Calculated properties

Formula & System & Method & Association energy for E$_F$ at the VBM (energy cost of separating the pair) [eV] \\
\hline
corundum (alumina) & substitutional C impurity at the Al site adjacent to a substitutional Ti impurity at the Al site (CAl–TiAl) & HSE06 & -0.29 \\